Simulation summary

Calculations on Ti16Cu2Ag9 (Fmm2) (middle pair) with GGA-PBEsol yield an electronic density of states near the Fermi level (within about 0.4 eV) of 0.853 states/eV per atom and a pair binding energy (negative = bound) of -0.111 eV. Calculations on PrNiON (Pmmm, #47) with vdW-DF2 yield an electronic density of states near the Fermi level (within about 0.4 eV) of 0.958 states/eV per atom, a spin polarization around the Fermi energy of 56.96 % and a largest atomic spin magnetic moment of 1.635 μB. With rev-vdW-DF2, we obtain for Zr_Hf (site 1 of 2) in Hf2TiNbSi8 (Pm, #6) (1 in 4) an electronic density of states near the Fermi level (within about 0.4 eV) of 0.365 states/eV per atom. With mBEEF, we obtain for BaMgPt2Al (I-4m2, #119) an electronic density of states near the Fermi level (within about 0.4 eV) of 0.435 states/eV per atom. With GGA-PBEsol, we obtain for Ni_Ta in α-Ta2C (1 in 18) an electronic density of states near the Fermi level (within about 0.4 eV) of 0.357 states/eV per atom. Calculations on Co2NiAg (P4/mmm, #123) with vdW-DF2 yield an electronic density of states near the Fermi level (within about 0.4 eV) of 1.345 states/eV per atom, a spin polarization around the Fermi energy of -74.63 % and a largest atomic spin magnetic moment of 1.692 μB. With r2SCAN+SOC, we obtain for Sc substituting for Hf (site 2 of 3) in Hf3Ta2NbC6 (P3m1) (1 in 9) an electronic density of states near the Fermi level (within about 0.4 eV) of 0.238 states/eV per atom. With HSE, we obtain for Cl substituting for P in LaRhP (I41md) (1 in 10) an electronic density of states near the Fermi level (within about 0.4 eV) of 0.387 states/eV per atom. With r²SCAN, we obtain for W_Sc (8-fold site) in Sc3Zn2In (P4/mmm, #123) (1 in 12) an electronic density of states near the Fermi level (within about 0.4 eV) of 0.604 states/eV per atom. With r²SCAN, we obtain for neutral Pd_Au (8-fold site) in SrPdAu4 (P-6m2, #187) (36-atom cell) (remark: doubtful) an electronic density of states near the Fermi level (within about 0.4 eV) of 0.234 states/eV per atom. With LDA, we obtain for Ni_Pt in Ta4Pt (I4/m, #87) (1 in 5) an electronic density of states near the Fermi level (within about 0.4 eV) of 0.822 states/eV per atom. With BEEF-vdW, we obtain for FeCo20Pd9 (P31m, #157) an electronic density of states near the Fermi level (within about 0.4 eV) of 1.026 states/eV per atom, a spin polarization around the Fermi energy of -69.62 % and a largest atomic spin magnetic moment of 2.942 μB. With r²SCAN, we obtain for Sb_Ge in FeAlGe (I4mm, #107) (1 in 9) an electronic density of states near the Fermi level (within about 0.4 eV) of 0.188 states/eV per atom, a spin polarization around the Fermi energy of 83.23 %, a total spin moment m_s of the cell of 10 μB and a largest atomic spin magnetic moment of 1.450 μB. Calculations on Zn substituting for Mo in WC-type MoN (P-6m2) (12.5% Zn) with r2SCAN+D3(BJ) yield an electronic density of states near the Fermi level (within about 0.4 eV) of 0.411 states/eV per atom. Calculations on a neutral Ga-on-Fe antisite in Fe2NiGa (P4/mmm) (32-atom cell) with r²SCAN yield an electronic density of states near the Fermi level (within about 0.4 eV) of 0.604 states/eV per atom, a spin polarization around the Fermi energy of -45.47 %, a total spin moment m_s of the cell of 38.67 μB and a largest atomic spin magnetic moment of 2.662 μB. Calculations on La3Au8Al3 (P-1, #2) with r²SCAN yield an electronic density of states near the Fermi level (within about 0.4 eV) of 0.483 states/eV per atom. Calculations on a neutral Al vacancy (site 1 of 6) in Al3NAsSb (Cm) (36-atom cell) with HSE yield an electronic density of states near the Fermi level (within about 0.4 eV) of 0.119 states/eV per atom. Calculations on Ta3W2Mo (Pm, #6) with HSE yield an electronic density of states near the Fermi level (within about 0.4 eV) of 0.640 states/eV per atom. Calculations on Ti3Mn5In (Imm2, #44) with r²SCAN yield an electronic density of states near the Fermi level (within about 0.4 eV) of 0.808 states/eV per atom. With TM, we obtain for neutral V_Se (next to 3 Mo) in Mo3ReS4Se4 (Pmm2, #25) (24-atom cell) an electronic density of states near the Fermi level (within about 0.4 eV) of 0.340 states/eV per atom. With MS-B86bl, we obtain for Zr_Ru in RuO2 (P42/mnm, #136) (12.5% Zr) an electronic density of states near the Fermi level (within about 0.4 eV) of 0.572 states/eV per atom. With r2SCAN+SOC, we obtain for Zn substituting for Si (next to 1 Ge, 4 Mo, 4 Si and 1 W) in W2MoGe3Si3 (Fmm2) (1 in 12) an electronic density of states near the Fermi level (within about 0.4 eV) of 0.229 states/eV per atom. Calculations on Pt2AuSn4 (R-3m, #166) with SOGGA yield an electronic density of states near the Fermi level (within about 0.4 eV) of 0.345 states/eV per atom. Calculations on Mo_V in V3S4 (P63/m, #176) (1 in 12) with GGA-PBEsol yield an electronic density of states near the Fermi level (within about 0.4 eV) of 0.523 states/eV per atom.